[r2SCAN] Th₃As₅S in C2/m: mean atomic volume = 23.8 Å³ per atom